First-principles data

- VWTe$_4$, atomically thin sheet: DFT (r2SCAN) magnetization M 0.17 μB/atom
- Ni$_3$FeB$_2$ (Fmm2, orthorhombic), (100)-plane biaxial strain: -0.75%: DFT (PBEsol) magnetization M 0.35 μB/atom
- Mn$_4$LuSrO$_7$ (Cc, monoclinic): DFT (r2SCAN) magnetization M 0.08 μB/atom
- RuNiBa$_3$O$_6$ (C2/c, monoclinic): DFT (r2SCAN) magnetization M 0.00 μB/atom
- FeGd$_2$C$_4$ (Ibam, orthorhombic): PBE+U magnetization M 2.00 μB/atom
- cubic perovskite calcium ruthenium trioxide: DFT-LDA magnetization M 0.16 μB/atom
- chromium arsenate (Cmcm, orthorhombic): DFT (r2SCAN) (remark: not the ground state) magnetization M 0.50 μB/atom
- Ga$_3$CoCa$_2$ (Fmmm, orthorhombic): DFT (PBE) magnetization M 0.00 μB/atom